First-principles data

1. Fe6GaGe in P4/mmm, +1.5% biaxial strain in the (001) plane: SevenNet-0 (machine-learned potential) strain-induced change in total energy 2.381 meV atom⁻¹, average in-plane stress (tensile positive) 2.064 GPa
2. Hg$_{2}$SnMg$_{2}$Se$_{5}$ in R3m: MACE-MPA-0 (machine-learned potential) (remark: without LO-TO splitting) top zone-centre optical mode 276 cm^-1
3. UO$_{3}$ in P6/mmm: SCAN+rVV10 (remark: doubtful) effective mass of electrons 1.91 m_e
4. Ru$_{3}$Ti$_{5}$ in P4/mmm: SCAN theoretical bandgap energy 0.00 eV
5. Al$_{2}$Co$_{4}$NiCr in R$\bar{3}$m: SevenNet-0 (machine-learned potential) lowest zone-center optical phonon frequency (negative if imaginary) 112.0 cm^-1
6. CrCs$_{2}$O$_{3}$ in Cmce: PBE+U magnetization M 0.00 μB/atom
7. PtCoRhTa in Pmmm, -1% uniaxial strain along [001]: DFT-PBEsol V/N 13.7 Å³/atom
8. Ge$_{8}$S$_{5}$SeTe$_{2}$ in P2/m: MACE-MPA-0 (machine-learned potential) incompressibility 51 GPa
9. Co$_{4}$HfGe$_{3}$ in I4/mmm: hybrid DFT (HSE06) (remark: doubtful: it relaxed to a cell whose proportions differ from the given one's by over 8%) theoretical bandgap energy 0.00 eV
10. Sn$_{2}$MgO$_{3}$ in C2/m, -1% biaxial strain in the (001) plane: r2SCAN+D3(BJ) V/N 16.3 Å³/atom
11. Mg6Rh4ZnCdSi4 in Cm: DFT (r2SCAN) N(E) within ~0.4 eV of E$_{F}$ 0.223 states/eV per atom
12. AlCo$_{3}$Mo$_{2}$ in Cmmm: DFT (r2SCAN) V/N 12.3 Å³/atom
13. Cd$_{3}$MgSeTe$_{3}$ in P3m1: DFT (r2SCAN) effective mass of electrons 0.14 m_e
14. Zn$_{10}$PdNi in Imm2, +1.5% uniaxial strain along [010]: hybrid DFT (HSE06) V/N 14.1 Å³/atom
15. Al$_{3}$Y$_{2}$ in Cmcm: DFT-PBEsol incompressibility 72 GPa
16. AgInSn in R3m: DFT (r2SCAN) formation energy 0.13 eV/atom
17. TiTa2NbO8 in C222: DFT (r2SCAN) D$_{calc}$ 7.409 g/cm^3, average nearest-neighbour interatomic distance 1.987 Å, a 5.637 Å, b-axis length 8.886 Å, c 5.644 Å, Ta-site bond length averaged over the 6 nearest neighbours 2.026 Å
18. CaNiSi3 in Cmmm: TM formation energy -0.53 eV/atom
19. TaCo2 in C2/m: EAM (force field) G$_{VRH}$ 76.79 GPa, VRH Young's modulus 205.6 GPa, Poisson's ratio from the Hill-averaged bulk and shear moduli 0.338, v$_{L}$ (polycrystal) 4.939 km s⁻¹, isotropic aggregate V$_{S}$ 2.441 km s⁻¹, Debye temperature from elastic wave velocities 348.5 K
20. Pd$_{10}$SeS$_{7}$ in P1, +1% uniaxial strain along [010]: DFT-PBEsol N(E) within ~0.4 eV of E$_{F}$ 0.427 states/eV per atom, strain-induced change in total energy 0.457 meV atom⁻¹, uniaxial tensile stress (negative in compression) 0.887 GPa
21. MgCaF$_{4}$ in Cmcm: DFT (r2SCAN) (remark: doubtful) b-axis length 14.87 Å
22. Au5Bi in P2/m: HSE12 (remark: doubtful: it relaxed to a cell whose proportions differ from the given one's by over 8%; without LO-TO splitting) top zone-centre optical mode 113 cm^-1
23. Sn$_{3}$InY$_{12}$ in P4/mmm: DFT (r2SCAN) V/N 28.4 Å³/atom
24. Cu$_{4}$AuAg in C2/m, -1.5% uniaxial strain along [010]: DFT-PBEsol V/N 13.4 Å³/atom